Calculated properties

2H-MoSe$_2$:I (P63/mmc, 6.25% Se-site substitution, [I] = 2.0×10²¹ cm⁻³), undoped r2SCAN+rVV10 cell shape and volume, layered bulk with periodically placed neutral dopants by r²SCAN on r²SCAN+rVV10 geometries (remark: not checked against measurements) -> SOC correction to E$_F$ − E$_C$ in a rigid-band model of the pristine host at equal electron density -0.002 eV
ZnTe (F-43m) with I on 3.12% of the Te sites (5.6×10²⁰ cm⁻³), periodic array of neutral dopants, at the undoped r2SCAN+rVV10 lattice by r²SCAN (remark: not checked against measurements) -> SOC correction to E$_F$ − E$_C$ in a rigid-band model of the pristine host at equal electron density -0.003 eV
SiGe (F-43m) with Zn on 6.25% of the Ge sites (1.5×10²¹ cm⁻³), ordered alloy, periodic array of neutral dopants, at the undoped r2SCAN lattice by r²SCAN (remark: not checked against measurements) -> Δ(E$_V$ − E$_F$) due to SOC for the undoped host with rigid bands at the same hole concentration p 0.057 eV
cubic SrTiO$_3$ (Pm-3m) containing 2.1×10²¹ cm⁻³ substitutional Y on Sr sites (12.5% site fraction), neutral dopants arranged periodically, cell fixed to the undoped r2SCAN cell by r²SCAN (remark: not checked against measurements; forms that distort the whole host were lower) -> SOC correction to E$_F$ − E$_C$ in a rigid-band model of the pristine host at equal electron density 0.010 eV
F-43m GaP containing 3.9×10²⁰ cm⁻³ of S_P defects (1.56% of P sites), neutral dopants arranged periodically, cell fixed to the undoped r2SCAN cell by r²SCAN (remark: not checked against measurements) -> SOC correction to E$_F$ − E$_C$ in a rigid-band model of the pristine host at equal electron density 0.000 eV
BAs (F-43m) with Ge on 3.12% of the As sites (1.1×10²¹ cm⁻³), periodic array of neutral dopants, at the undoped r2SCAN lattice by r²SCAN (remark: not checked against measurements) -> Δ(E$_V$ − E$_F$) due to SOC for the undoped host with rigid bands at the same hole concentration p 0.064 eV
GaAlAs$_2$:Zn (P-4m2, [Zn] = 3.4×10²⁰ cm⁻³, 3.12% of Ga sites), ordered alloy supercell, periodic charge-neutral doping, pristine r2SCAN lattice constants by r²SCAN (remark: not checked against measurements) -> Δ(E$_V$ − E$_F$) due to SOC for the undoped host with rigid bands at the same hole concentration p 0.074 eV
Si-doped BP (F-43m, 3.12% of B sites substituted, 1.3×10²¹ cm⁻³), neutral dopants arranged periodically, cell fixed to the undoped r2SCAN cell by r²SCAN (remark: not checked against measurements) -> SOC correction to E$_F$ − E$_C$ in a rigid-band model of the pristine host at equal electron density 0.000 eV